First-principles data

TlMnF<sub>3</sub> (Pm-3m) by DFT-r2SCAN => V/N 15.1 Å³/atom
InNbO<sub>4</sub> (P2<sub>1</sub>2<sub>1</sub>2) by BEEF-vdW (remark: doubtful: it includes the strain energy of another functional's geometry) => energy difference ΔE with respect to the P2/c ordered configuration 85.84 meV per atom
K<sub>2</sub>InGaSb<sub>2</sub> (Cm) by DFT-PBEsol => heat of formation -0.32 eV/atom
Ti<sub>17</sub>O<sub>47</sub> (P2/m) by DFT-r2SCAN => magnetic moment per atom 0.41 μB per atom